{"compound": "TiRh", "space_group": "P4/mmm", "system": "+2% biaxial strain in the (001) plane, other dimensions held", "method": "HSE06", "calculated bandgap [eV]": 0.00, "experiment": "unstrained TiRh (phase not stated): band gap 0 eV (a metal, no gap)"}
{"compound": "trigonal Ga₃AlTeSe₃", "space_group": "P3m1, No. 156", "system": "+1% (0001) biaxial strain", "method": "r2SCAN+D3(BJ)", "average volume per atom [Å^3/atom]": 26.4}
{"compound": "NaAcPb2S4", "space_group": "Cmme", "method": "PBEsol", "CBM effective mass [mₑ]": 0.22}
{"compound": "trigonal Sr₂CdZnO₂S₂", "space_group": "P3m1, No. 156", "method": "LDA+U", "calculated direct band gap [eV]": 2.173}
{"compound": "Cs2PdCdBr6", "space_group": "I4/mmm", "method": "LDA", "remark": "doubtful", "directionally averaged hole effective mass (harmonic mean) [mₑ]": 1.717}
{"compound": "rhombohedral RbRhS₂", "space_group": "R3m, No. 160", "method": "BEEF-vdW", "CBM effective mass [mₑ]": 0.48}
{"compound": "tetragonal In₂Ga₂AlSb₅", "space_group": "I4̄m2, No. 119", "method": "r2SCAN", "average volume per atom [Å^3/atom]": 31.4}
{"compound": "trigonal MgPd₃Cu₂", "space_group": "P3̄m1, No. 164", "method": "r2SCAN", "formation energy per atom [eV atom⁻¹]": -0.39}